Calculated properties

compound & symmetry & system & functional & result \\
\hline
Al₄C₅Zr₂ & R3̄m & substitutional ruthenium impurity at the zirconium site (Ru(Zr)), 1/8 substitution & r2SCAN+SOC & electronic density of states near the Fermi level (within about 0.4 eV) 0.207 states/eV per atom \\
NbRu₂Ta₂W & Cmmm & neutral tantalum vacancy (V(Ta)), supercell size: 24 atoms & r2SCAN & electronic density of states near the Fermi level (within about 0.4 eV) 0.429 states/eV per atom \\
Au₂MnPd₉ & P4/mmm & - & LDA & electronic density of states near the Fermi level (within about 0.4 eV) 1.178 states/eV per atom; max. atomic spin moment ms 3.772 Bohr magnetons \\
Au2Cu2SnBi & I4mm & Ni substituting for Au (next to 1 Au, 4 Bi, 4 Cu and 1 Sn), 1 in 10 & GAM & electronic density of states near the Fermi level (within about 0.4 eV) 0.353 states/eV per atom \\